| formula | symmetry | theory | remark | energy of mixing from WMo2SSe5 and WMo2STe5 in the Cm structure [meV/atom] |
|---|---|---|---|---|
| WMo₂STeSe₄ | Cm | HSE06 | doubtful: it includes the strain energy of another functional's geometry | 8.098 |